- interstitial O near the interface of SiO2 with the polar 4H-SiC faces, (0001) and (000-1), 0.6 Å into the amorphous SiO2 from interface 2, the C face, (000-1), of 4H-SiC against SiO2, bonded to 2 Si at charge 0, bonded to 2 Si at charge -2, Fermi level at the VBM of 4H-SiC, against O2 molecules: DFT-r2SCAN (remark: one site in one model; includes a wider rearrangement of the stack; its rebonding leaves an atom further out short of a bond; the defect moves or rebonds away from this site; not checked against measurements) formation energy (q = -1) 0.16 eV